{"formula": "beta-tridymite SiO2", "sg": "P63/mmc", "case": "-1% biaxial strain in the (11-20) plane", "xc": "PBE+D4", "me* [m_e]": 0.58, "experiment": "SiO2 (amorphous): electron mass 0.5 m_e (film, tunnelling effective mass, thermally grown thin oxide, Fowler-Nordheim tunnelling)"}